Calculated properties

When NiCu4Zn [Cmmm] is calculated with r2SCAN, for the best-conducting or the mean polarisation (remark: above a zero of ε1 at 4.68 eV that is too damped to count), the lowest plasmon energy (best-conducting or mean polarization) is 10.67 eV.

When CsRbAu [C2/m] is calculated with r2SCAN, for the best-conducting or the mean polarisation (remark: above a zero of ε1 at 1.81 eV that is too damped to count), the lowest plasmon energy (best-conducting or mean polarization) is 4.49 eV.

When Sr5Au4 [P2_1/c] (wavelength: 633, thickness: 10) is calculated with PBEsol, for the best-conducting or the mean polarisation (remark: above a zero of ε1 at 2.89 eV that is too damped to count), the lowest plasmon energy (best-conducting or mean polarization) is 7.85 eV.

When Na3Cu4Se4 [P2/m] (wavelength: 633, thickness: 10) is calculated with PBEsol, for the best-conducting or the mean polarisation, the lowest plasmon energy (best-conducting or mean polarization) is 1.60 eV.

We ran r2SCAN, for the best-conducting or the mean polarisation on Mo3Tc [Fm-3m] (wavelength: 633, thickness: 10) and found that its lowest plasmon energy (best-conducting or mean polarization) is 11.19 eV.

When LiSn [P4/mmm] is calculated with r2SCAN, for the best-conducting or the mean polarisation, the lowest plasmon energy (best-conducting or mean polarization) is 12.99 eV.

When Na9Li16Lu6Ir5 [P4/mmm] is calculated with r2SCAN, for the best-conducting or the mean polarisation (remark: above a zero of ε1 at 3.92 eV that is too damped to count), the lowest plasmon energy (best-conducting or mean polarization) is 10.19 eV.

When SrBi2 [Cmcm] is calculated with r2SCAN, for the best-conducting or the mean polarisation, the lowest plasmon energy (best-conducting or mean polarization) is 12.48 eV.